r²SCAN predicts that La2AgGa3 (space group P3m1) has a mean Bader basin volume V_Bader of La of 23.5 Å^3, a mean Bader basin volume V_Bader of Ag of 24.4 Å^3 and a mean Bader basin volume V_Bader of Ga of 24.3 Å^3. r²SCAN predicts that K3Tl3PbO8 (space group R-3m) has a mean Bader basin volume V_Bader of K of 19.0 Å^3, a mean Bader basin volume V_Bader of Tl of 16.6 Å^3, a mean Bader basin volume V_Bader of Pb of 14.2 Å^3 and a mean Bader basin volume V_Bader of O of 15.4 Å^3. r²SCAN+rVV10 gives Ca3MgTe4 (space group Cmmm) a mean Bader basin volume V_Bader of Ca of 14.5 Å^3, a mean Bader basin volume V_Bader of Mg of 7.3 Å^3 and a mean Bader basin volume V_Bader of Te of 48.3 Å^3. r²SCAN gives Y6NiRu5 (space group Immm) a mean Bader basin volume V_Bader of Y of 14.5 Å^3, a mean Bader basin volume V_Bader of Ni of 21.1 Å^3 and a mean Bader basin volume V_Bader of Ru of 25.1 Å^3.